Simulation summary

With TM, we obtain for KInO2 [Pna21] (remark: doubtful) a hole eff. mass (directional harmonic avg.) of 1.909 m₀. Calculations on GaAs [P63/mmc] with WC (remark: doubtful: it includes the strain energy of another functional's geometry) yield a formation energy per atom of -0.03 eV per atom. As measured, GaAs (F-43m) has a formation enthalpy of -71 kJ/mol, or -0.368 eV/atom (298 K).